Calculated properties

RPBE//r²SCAN+rVV10 predicts that a neutral Te atom on Si's site in clean Si(001)-2×1, with its top two layers of Ge (2.36 nm² cell) (remark: r2SCAN+rVV10 missed its lab check; its electronic state is in doubt; may include the trapping of the dopant's carrier) has an energy change on moving the atom from the ninth to the fourth layer, between dimer rows of -0.60 eV.
rev-vdW-DF2 predicts that AlHCl on Al-terminated D0₂₃-ZrAl3(110) has a Bader charge on the adsorbate (net) of -0.70 e, a ΔΦ upon adsorption (1 adsorbate per 1.47 nm²) of 0.39 eV and a highest harmonic wavenumber of the adsorbate of 1256 cm⁻¹.
dielectric-dependent range-separated hybrid r²SCAN predicts that palladium ad-atom on a free-standing GaS sheet one layer thick (remark: the same atoms are lower as another defect; such values missed their lab check) has an acceptor ionization energy (0/−) of 3.37 eV, an E_CBM - E(0/−) of 0.93 eV and a charge-state transition energy E(0/-1) on the absolute vacuum scale of -3.97 eV.
rev-vdW-DF2 on r²SCAN+rVV10 geometries predicts that the reaction Nb-O + CH3OH → Nb-OCH3 + H-O of one molecule with one Nb-O bond in amorphous Nb2O5 (at the bond with the lowest transition state found) (remark: barely checked against measurements; a learned potential made the glass; probably about 0.2 eV too low, to judge by coupled cluster on molecules; the search is unsure in glasses with a metal; the attacked bond doesn't fully break) has an energy barrier relative to the most stable pre-reaction complex at the bond of 0.29 eV.